* amorphous In-Zn oxide (In:Zn = 1:2), Zn atom (neighbours O at 1.99, 2.05, 2.06 and 2.07 Å; H at 1.82 Å; nearest metal Zn at 2.89 Å; 1.82 Å from the defect) at interstitial H (charge -1; as H on metal; nearest metals Zn at 1.8 Å, In at 2.0 Å, Zn at 2.8 Å, Zn at 3.0 Å and In at 3.0 Å): r2SCAN ΔSCF (remark: not checked against measurements; a learned potential made the glass; usually not the lowest form at this charge; without the cell's charged background, about 0.2 eV higher per unit of positive charge) EB(Zn 2p) − ⟨EB(Zn 2p, defect-free film)⟩ -0.28 eV
* ZB AsGa, Zn_Ga-Liᵢ complex, charge 0, atom: Zn with 4 As at 2.43 to 2.50 Å and 1 Li at 2.79 Å, part of the defect: PBEsol ΔSCF on r2SCAN geometries (remark: such values missed their lab check, which had only other elements; one k-point can split like atoms by about 0.3 eV) Zn 2p XPS chemical shift vs. Zn on the Ga site (q = -1) 0.33 eV
* a-GaZnO (Ga:Zn = 1:5), Zn atom (with a share of the trapped electrons; neighbours O at 2.03, 2.08 and 2.10 Å; nearest metal Zn at 2.44 Å; 1.54 Å from the defect) at an O vacancy (charge 0; the missing O was bonded to 4 Zn; nearest metals Zn at 1.5 Å, Zn at 1.7 Å, Zn at 2.4 Å, Zn at 2.9 Å and Zn at 3.0 Å): r2SCAN ΔSCF (remark: not checked against measurements; a learned potential made the glass; includes a lasting rearrangement of the glass) EB(Zn 2p) − ⟨EB(Zn 2p, defect-free film)⟩ -0.19 eV
* a-GaZnO (Ga:Zn = 2:1), Zn atom (neighbours O at 1.89, 1.91, 1.92 and 2.05 Å; nearest metal Ga at 2.78 Å), defect-free, quenched sample 5: HSE06 ΔSCF on r2SCAN geometries (remark: not checked against measurements; a learned potential made the glass) EB(Zn 2p) − ⟨EB(Zn 2p, defect-free film)⟩ -0.22 eV
* a-InZnO (In:Zn = 1:5), Zn atom (neighbours O at 1.90, 1.95, 1.97 and 2.04 Å; nearest metal Zn at 2.68 Å), defect-free, quenched sample 6: HSE06 ΔSCF on r2SCAN geometries (remark: not checked against measurements; a learned potential made the glass) EB(Zn 2p) − ⟨EB(Zn 2p, defect-free film)⟩ -0.22 eV
* bilayer of a-HfO₂ on top of a-InGaZnO₄, Zn atom (bonded to 4 O at 1.92 to 2.07 Å; 3.6 Å from the defect's centre; 1.2 Å into the amorphous HfO2 from the interface) at an O vacancy (charge +2; 2.4 Å into the amorphous InGaZnO4 from the interface) in a stack: r2SCAN ΔSCF on HSE06 geometries (remark: atoms' shifts narrowly missed their lab check; one small model of the interface; includes a wider rearrangement of the stack; atoms move off their sites) Zn 2p core-level shift relative to the same atom in the defect-free structure 0.38 eV
* amorphous In-Ga-Zn oxide (In:Ga:Zn = 2:1:3), Zn atom (neighbours O at 1.94, 1.97 and 2.03 Å; H at 1.67 Å; nearest metal Zn at 2.91 Å; 1.67 Å from the defect) at interstitial H (charge -1; as H on metal; nearest metals Zn at 1.7 Å, Ga at 1.8 Å, In at 2.6 Å, Ga at 3.0 Å and Zn at 3.0 Å): LAK ΔSCF on r2SCAN geometries (remark: not checked against measurements; a learned potential made the glass; usually not the lowest form at this charge; without the cell's charged background, about 0.2 eV higher per unit of positive charge) EB(Zn 2p) − ⟨EB(Zn 2p, defect-free film)⟩ -0.08 eV
* a-InGaZnO₄ (cooling rate 270 K/ps), Zn atom (neighbours O at 1.91, 1.99 and 2.03 Å; H at 1.70 Å; nearest metal Zn at 2.87 Å; 1.7 Å from the defect) at an O vacancy holding one H (charge -1; as H on metal; the missing O was bonded to 1 In, 1 Ga and 2 Zn; nearest metals Ga at 1.7 Å, Zn at 1.9 Å, In at 2.1 Å, Zn at 2.2 Å and Zn at 3.4 Å): HSE06 ΔSCF on r2SCAN geometries (remark: not checked against measurements; a learned potential made the glass; metals trap two of the electrons, and in HSE06 such forms are almost never as stable as charge +1; without the cell's charged background, about 0.2 eV higher per unit of positive charge) EB(Zn 2p) − ⟨EB(Zn 2p, defect-free film)⟩ 0.22 eV
* bilayer of a-HfO₂ on top of a-In₃GaZn₂O₈, Zn atom (bonded to 3 O at 1.86 to 1.92 Å; 1.3 Å from the defect's centre; 1.5 Å into the amorphous In3GaZn2O8 from the interface) at an O vacancy with added 2 H (charge +4; 0.3 Å into the amorphous In3GaZn2O8 from the interface) in a stack: PBEsol ΔSCF on HSE06 geometries (remark: atoms' shifts narrowly missed their lab check; one small model of the interface; includes a wider rearrangement of the stack; the passivant doesn't stay bonded at the defect) Zn 2p core-level shift relative to the same atom in the defect-free structure 1.61 eV, Zn 2p core-level shift in the initial-state approximation, with respect to the same atom in the absence of the defect 1.84 eV, final-state contribution to the Zn 2p core-level shift relative to the same atom without the defect -0.23 eV
* amorphous In-Ga-Zn oxide (In:Ga:Zn = 1:2:1), Zn atom (with a share of the trapped electrons; neighbours O at 2.02, 2.06 and 2.14 Å; nearest metal In at 2.59 Å; 3.03 Å from the defect) at an O vacancy holding one H (charge -1; as H on metal; the missing O was bonded to 1 In, 1 Ga and 1 Zn; nearest metals Ga at 1.8 Å, Zn at 2.1 Å, In at 2.6 Å, Zn at 3.0 Å and Ga at 3.2 Å): HSE06 ΔSCF on r2SCAN geometries (remark: not checked against measurements; a learned potential made the glass; it may ionize in a larger cell; metals trap two of the electrons, and in HSE06 such forms are almost never as stable as charge +1; without the cell's charged background, about 0.2 eV higher per unit of positive charge) EB(Zn 2p) − ⟨EB(Zn 2p, defect-free film)⟩ -0.39 eV
* bilayer of a-Al₂O₃ on top of a-InGaZn₄O₇, Zn atom (bonded to 3 O at 1.86 to 1.93 Å; 2.6 Å from the defect's centre; 1.1 Å into the amorphous InGaZn4O7 from the interface) at an O vacancy (charge +2; 2.2 Å into the amorphous InGaZn4O7 from the interface) in a stack: HSE06 ΔSCF (remark: atoms' shifts narrowly missed their lab check; one small model of the interface) Zn 2p core-level shift relative to the same atom in the defect-free structure 1.40 eV
* amorphous In-Ga-Zn oxide (In:Ga:Zn = 1:1:4), Zn atom (neighbours O at 1.88, 2.01 and 2.02 Å; H at 1.63 Å; nearest metal Zn at 2.72 Å; 1.63 Å from the defect) at an O vacancy with one H 3.4 Å away (charge -1; as H on metal; the missing O was bonded to 1 Ga and 2 Zn; the metals nearest to the vacant site are Zn at 1.6 Å, Zn at 1.7 Å, Zn at 2.1 Å, Zn at 2.2 Å and Zn at 3.3 Å): HSE06 ΔSCF on r2SCAN geometries (remark: not checked against measurements; a learned potential made the glass; it may ionize in a larger cell; metals trap two of the electrons, and in HSE06 such forms are almost never as stable as charge +1; includes a lasting rearrangement of the glass; without the cell's charged background, about 0.2 eV higher per unit of positive charge) EB(Zn 2p) − ⟨EB(Zn 2p, defect-free film)⟩ 0.21 eV
* amorphous In-Ga-Zn oxide (In:Ga:Zn = 3:1:1), Zn atom (neighbours O at 1.98, 2.02 and 2.05 Å; H at 1.63 Å; nearest metal Ga at 2.90 Å; 1.63 Å from the defect) at interstitial H (charge -1; as H on metal; nearest metals Zn at 1.6 Å, Ga at 1.8 Å, In at 3.1 Å, In at 3.3 Å and In at 3.3 Å): LAK ΔSCF on r2SCAN geometries (remark: not checked against measurements; a learned potential made the glass; usually not the lowest form at this charge; without the cell's charged background, about 0.2 eV higher per unit of positive charge) EB(Zn 2p) − ⟨EB(Zn 2p, defect-free film)⟩ 0.01 eV
* sphalerite SeZn, N_Se, charge -1, atom: Zn with 1 N at 1.96 Å and 3 Se at 2.55 Å, 2.0 Å from the defect: r2SCAN ΔSCF (remark: such values missed their lab check, which had only other elements) Zn 2p binding energy shift with respect to the pristine bulk -0.68 eV, initial-state Zn 2p binding-energy shift with respect to the pristine crystal -0.76 eV, final-state contribution to the Zn 2p core-level shift relative to the perfect crystal 0.08 eV
* amorphous SiO2 on amorphous InGaZnO4 (model 2), Zn atom (bonded to 3 O at 1.93 to 2.09 Å and 1 N at 1.95 Å; bonded to the added N; 1.4 Å into the amorphous InGaZnO4 from the interface) at an O vacancy with added N (charge -1; 2.2 Å into the amorphous InGaZnO4 from the interface) in a stack: r2SCAN ΔSCF on HSE06 geometries (remark: atoms' shifts narrowly missed their lab check; one small model of the interface; includes a wider rearrangement of the stack) Zn 2p core-level shift relative to the same atom in the defect-free structure -0.56 eV
* amorphous InGaZnO_x (In/Ga/Zn molar ratio 5/1/6), Zn atom (neighbours O at 1.92, 2.02 and 2.04 Å; H at 1.63 Å; nearest metal Zn at 2.91 Å; 1.63 Å from the defect) at interstitial H (charge -1; as H on metal; nearest metals Zn at 1.6 Å, Zn at 1.9 Å, In at 2.0 Å, Zn at 2.2 Å and In at 3.4 Å): HSE06 ΔSCF on r2SCAN geometries (remark: not checked against measurements; a learned potential made the glass; usually not the lowest form at this charge; without the cell's charged background, about 0.2 eV higher per unit of positive charge) EB(Zn 2p) − ⟨EB(Zn 2p, defect-free film)⟩ 0.46 eV